DFT results

Compound, Symmetry, Functional, Heat of formation [eV/atom]
Y2Ag, "I4/mcm, #140", vdW-DF3-opt1, -0.17